Simulation summary

| Crystal | Symmetry | System | Theory | Result |
|---|---|---|---|---|
| Al₇N₂P₅ | I4̄m2, tetragonal | keeping the Ga₇N₂P₅ lattice | LAK | orientationally averaged effective hole mass (harmonic average) 0.427 m_0 |
| CsInMo2O8 | P-3m1 | +2.4% uniaxial strain along [11-20], other dimensions held | HSE06 | theoretical electronic band gap 5.78 eV |